First-principles data

formula, space group, case, method, remark, result
tetragonal ordered Sn₀.₅Si₀.₅C, P4̄m2, -, LDA, -, atomic volume 12.6 Å^3/atom
MnFeSSe, Pmm2, "sheet, 1 layer", r²SCAN, doubtful, average DOS within approximately ±0.2 eV of the Fermi level 0.692 states/eV per atom; DOS spin polarization near E_F 28.52 %; largest atomic spin magnetic moment 2.719 μB